We ran r²SCAN with a full core hole on an O atom (neighbours Ga at 1.92 Å (which has 4 O), Zn at 2.03 Å (4 O), Zn at 2.07 Å (3 O), In at 2.12 Å (5 O); 2.48 Å from the defect) at an O vacancy (charge 0; the missing O was bonded to 2 In and 1 Zn; nearest metals Zn at 1.7 Å, In at 1.9 Å, In at 2.4 Å, Zn at 2.9 Å and Zn at 3.1 Å) in a-InGaZnO4 obtained at a quenching rate of 270 K ps⁻¹ (1 eV broadening, energy scale calibrated to ZnO's measured peak) (remark: such values missed their lab check; a learned potential made the glass) and found that its O K-edge absorption onset at a cross section of 0.25 Mb is 531.89 eV, its spectral centroid E_c of the oxygen K-edge absorption in the range 528 to 548 eV is 538.19 eV and its O K-edge XAS peak position (only peak) is 537.6 eV.